[PBEsol on HSE06 geometries] wurtzite GaN, phosphorus incorporated on the nitrogen sublattice adjacent to manganese incorporated on the gallium sublattice (PN–MnGa), charge 0, spin 2, about C3v symmetry, nucleus: Mn with 3 N at 1.99 Å and 1 P at 2.24 Å, part of the defect and with the most spin (remark: not checked against measurements): quadrupole coupling eQVzz/h of ⁵⁵Mn = 122 MHz
[PBEsol on HSE06 geometries] antiferrodistortive SrTiO₃, manganese incorporated on the titanium sublattice (MnTi), charge -1, spin 2, about C1 symmetry, nucleus: Mn with 6 O at 1.92 to 2.10 Å, part of the defect and with the most spin (remark: not checked against measurements; some of the distortion may be the host's own): quadrupole coupling eQVzz/h of ⁵⁵Mn = -46.3 MHz
[PBEsol on HSE06 geometries] monoclinic ZrO₂, manganese incorporated on the zirconium sublattice (MnZr), charge 0, spin 3/2, about C1 symmetry, nucleus: Mn with 6 O at 1.84 to 2.16 Å, part of the defect and with the most spin (remark: not checked against measurements): quadrupole coupling eQVzz/h of ⁵⁵Mn = -15.7 MHz
[DD-PBE0 on HSE06 geometries] Si₂N₂O [Cmc2₁, #36], manganese incorporated on the silicon sublattice (MnSi), charge 0, spin 3/2, about C1 symmetry, nucleus: Mn with 1 O at 1.77 Å and 3 N at 1.81 to 1.84 Å, part of the defect and with the most spin (remark: not checked against measurements; the sign means little, as η is near 1): quadrupole coupling eQVzz/h of ⁵⁵Mn = -75.2 MHz